r2SCAN meta-GGA gives Se1 Te1 Zr1 (P63mc, no. 186) (remark: doubtful: it includes the strain energy of another functional's geometry) a formation energy of -1.31 eV/atom.
HSE06 hybrid DFT gives Cu substituting for Fe in D019 Fe3Ga (P63/mmc) (1 in 18) a density of states within about 0.4 eV of the Fermi level of 0.349 states/eV per atom, a spin polarisation near the Fermi level of -37.61 %, a net spin moment of the cell of 45.85 μB and a largest spin moment on one atom of 2.941 μB.
GGA-PBEsol predicts that Mn1 Te2 (Pa-3, no. 205) has a lattice constant a of 6.291 Å.
HSE06 hybrid DFT gives Al4 Cu2 Fe1 (I4/mmm, no. 139) a density of states within about 0.4 eV of the Fermi level of 0.345 states/eV per atom.
MACE-MPA-0+D3(BJ) (machine-learned potential) gives Cd1 O4 Se1(100) surface (Pmn21, no. 31) (6.6 Å film) a surface energy of 0.55 J/m2.
HSE06 hybrid DFT gives Co1 Fe1 Mn2(100) surface (I4/mmm, no. 139) (3.4 Å film) a work function of 3.95 eV.
GGA-PBEsol gives InCu3O2 (Cmce) a bulk modulus of 58 GPa.
SG4 predicts that indium on the copper site (InCu) in 3R-YCuO2 (1 in 13) has a substitution energy of 0.37 eV.
r2SCAN meta-GGA gives Co4 Ga1 V3 (Fmmm, no. 69) a net magnetic moment of 0.75 μB/atom.
DFT-LDA predicts that Cd substituting for In in PtIn2 (Fm-3m) (1 in 16) (remark: doubtful: it includes the strain energy of another functional's geometry) has a substitution energy of 0.38 eV.
GAM gives Al5 In1(110) surface (P4/mmm, no. 123) (10.4 Å film) a work function of 4.07 eV.
GGA-PBEsol predicts that a neutral gallium vacancy (VGa) in Ba1 Ga1 Zn1 (Pnma, no. 62) (24-atom cell) has a density of states within about 0.4 eV of the Fermi level of 0.589 states/eV per atom.